DFT results

ordered Hg₀.₅Zn₀.₅S₀.₅Te₀.₅ (P3m1) was studied in DFT (PBEsol) (remark: without LO-TO splitting), where its ω_max(Γ) equals 260 cm-1.
Within DFT (PBEsol), zinc-blende BeSe (F-43m) (+2% uniaxial strain along [110], other dimensions held) is found to have a static dielectric constant κ of 7.8.